Computed values

DFT-PBEsol gives Cr_Mo in MoHfN₂ (P6̄m2) (substituted fraction x = 1/9) (remark: doubtful) a substitutional energy of -0.05 eV.
HSE06@PBE gives a sheet of WMoS2Te2 (Cm) (2 layers) an ionisation energy of 5.14 eV.
PET-OMat-S (machine-learned potential) predicts that the (010) face of Al₂GaYN₄ (C2/m) (6.1 Å thick film) has an E_surf of 1.57 J m⁻².
DFT-PBEsol predicts that Zn_Si (site 2 of 2) in ordered Ba₀.₇₅Sr₀.₂₅Si₂ (R32) (substituted fraction x = 1/16) has a substitutional energy of 0.16 eV.
DFT-PBE gives InBiSb₂Te₆ (Imm2) an a of 4.478 Å, a lattice parameter b of 6.349 Å and a c-axis lattice parameter of 23.13 Å.
optB88-vdW gives an ultrathin sheet of MoTiWS₆ (Cm) (2L) (remark: doubtful) an electron affinity χ of 6.05 eV.
PW91 predicts that the (100) face of Ag₂Y (I4/mmm) (7.3 Å thick film) has a calculated E_gap of 0.00 eV.
optB88-vdW predicts that an ultrathin sheet of W₃S₄Se₂ (Cm) (2L) (remark: doubtful) has an electron affinity χ of 3.69 eV.
LAK gives the (001) face of rock salt BaO (16.8 Å thick film) an ionisation energy of 3.28 eV. As measured, BaO (Fm-3m) has an ionisation energy of 5 eV (photoemission threshold).
PBE+D3(BJ) gives ordered Zr₀.₅Ti₀.₅Te₂ (P2/m) a N(E) within ~0.2 eV of E_F of 0.379 states/eV per atom.
DFT-PBEsol gives Ge substituting for N in wurtzite InN (P63mc) (1 in 18) (remark: doubtful) a total magnetization of the cell of 0.182 Bohr magnetons and a highest spin magnetic moment among all atomic sites of 0.029 Bohr magnetons.
MACE-MPA-0 (machine-learned potential) gives a neutral Ga vacancy in Hf6FeGa2 (P-62m) (27-atom cell, from the pure elements) a formation energy of 2.73 eV.
AM05 gives the (11-20) surface of wurtzite AlN (P63mc) (9.4 Å film) an electron affinity χ of 2.75 eV. In experiments on AlN (P63mc), the electron affinity is 1.9 eV.
DFT (LDA) predicts that HfThSi2O8 (I-4m2) has an atomic volume of 11.8 A^3/atom.
DFT-PBEsol predicts that the (0001) face of ilmenite-type TaLiO₃ (4.8 Å thick film) (remark: doubtful: it includes the strain energy of another functional's geometry) has an E_surf of 0.35 J m⁻².
WC gives the (100) surface of rutile WO2 (P42/mnm) (5.0 Å film) a WF of 6.07 eV. In experiments on WO2 (P21/c), the work function is 4.95 eV.
HSE03 predicts that In_Si in TiSiC₂ (R3m) (substituted fraction x = 1/7) has a calculated largest E_g near the Fermi energy of 1.744 eV, a calculated energy separation between the highest filled and lowest empty states of 0.000 eV and a highest spin magnetic moment among all atomic sites of 0.091 Bohr magnetons.
rev-vdW-DF2 gives a sheet of WMoO6 (Pm) (2 layers) a mean NN distance of 1.787 Å, a distance between the outermost atomic planes of 13.57 Å and a mean interlayer spacing ⟨d⟩ of 7.214 Å.
DFT-PBE predicts that the (110) face of AlSb (13.2 Å thick film) has an electron affinity χ of 4.12 eV. In experiments on it, the electron affinity is 3.65 eV (single crystal, (110) face, photoelectric threshold minus gap).
DFT (LDA) gives an ultrathin sheet of MoSeTe (P3̄m1) (thickness 1 layer) (remark: doubtful) an electron affinity χ of 3.77 eV.
PET-OMAD-S (machine-learned potential) gives MoW₂Ge₂Si₄ (Fmm2) a wavenumber of the lowest-lying optical phonon at the Brillouin zone centre (negative if imaginary) of 126.4 cm⁻¹.
DFT-PBE gives P_Te (3-fold site) in a sheet of GeSb₂Se₂Te₂ (substituted fraction x = 1/8) an a of 4.103 Å, a distance between the outermost atomic planes of 10.87 Å, a mean dopant-site bond length (CN = 3) of 2.467 Å and a relative change in area per atom of -1.894 %.
DFT-PBE predicts that Va_Si⁰ in fluorite-type CoSi₂ (supercell of 24 atoms) has a mean radial shift ⟨Δr⟩ of the defect's first neighbours (negative if inward) of -0.014 Å and a largest displacement of a host atom of 0.015 Å.
DFT (LDA) predicts that an ultrathin sheet of Ge₂BiSb₃Te₈ (Pm) (2L) (remark: doubtful) has a WF of 5.18 eV.
DFT (LDA) gives Ag2CuAl2 (Immm) a N(E) within ~0.4 eV of E_F of 0.310 states/eV per atom.
DFT-HSE06 gives the (010) surface of CdHgZnTe3 (Imm2) (9.0 Å film) an ionisation energy of 5.52 eV.
DFT-PBE predicts that an ultrathin sheet of BiSb₅Se₃Te₆ (Cm) (2L) (remark: doubtful) has an electron affinity χ of 4.48 eV.
DFT-PBEsol predicts that W_Nb in V₃NbO₈ (C2/m) (substituted fraction x = 1/4) has an a of 9.213 Å, a lattice parameter b of 5.746 Å, a c-axis lattice parameter of 4.616 Å, a mean dopant-site bond length (CN = 6) of 1.927 Å and a relative change in mean atomic volume of -0.093 %.
DFT-PBE gives ordered AlP₀.₅As₀.₅ (R3̄m) a N(E) within ~0.2 eV of E_F of 0.327 states/eV per atom, a Fermi velocity averaged over the Fermi surface of 7.067 10⁵ m/s, a G_H of 47.30 GPa, a Young's modulus (Voigt–Reuss–Hill average) of 121.0 GPa, an elastic stiffness coefficient c11 of 152.7 GPa and an elastic stiffness coefficient c12 of 59.28 GPa.
DFT-r2SCAN gives the (001) face of orthorhombic CrB (8.7 Å thick film) (remark: doubtful) a WF of 4.90 eV. Experimentally, CrB (Cmcm) has a work function of 3.03 eV (298 K).
DFT (LDA) gives Va_P⁰ (next to 2 B) in Al₅B₂P₇ (Cm) (supercell of 28 atoms) (remark: doubtful) a total magnetization of the cell of 0.005 Bohr magnetons and a highest spin magnetic moment among all atomic sites of 0.001 Bohr magnetons.
DFT-PBEsol gives a neutral Ba vacancy in BaMn2Sb2 (I4/mmm) (25-atom cell, from the pure elements) a formation energy of 3.33 eV.